[vdW-DF2] SiH4 adsorbed on a bare TiC(100) slab, coverage 0.82 per nm², intact (remark: at best metastable, as a reacted form is lower in r2SCAN+rVV10): length of the shortest adsorbate-to-surface Si-C bond = 1.88 Å